DFT results

[DFT (LDA)] cubic NbC, biaxial ε_∥ = +1.6%, (111) plane: DOS within ~0.2 eV of E_F = 0.368 states/eV per atom, avg. Fermi velocity v_F = 7.956 10⁵ m/s, polarization-averaged intraband plasma energy = 7.443 eV, intraband plasma frequency ω_p (E ∥ ab) = 7.380 eV, unscreened plasma frequency along c = 7.569 eV, direction-averaged resistivity scaling figure of merit (ρ_0λ) = 7.176 10⁻¹⁶ Ω m²
[WC] B2 CoAl (Pm-3m): DOS within ~0.2 eV of E_F = 0.413 states/eV per atom, avg. Fermi velocity v_F = 3.257 10⁵ m/s, polarization-averaged intraband plasma energy = 4.022 eV, direction-averaged resistivity scaling figure of merit (ρ_0λ) = 17.18 10⁻¹⁶ Ω m²